Simulation summary

low-density amorphous InGaZnO4 (4.75 g/cm³), O atom (bonded to 1 Ga and 2 Zn at 1.81 to 1.92 Å), melt-quench model no. 5, without defects by HSE06 on r2SCAN geometries (remark: such values missed their lab check; a learned potential made the glass) => oxygen-17 quadrupolar coupling C_Q 6.25 MHz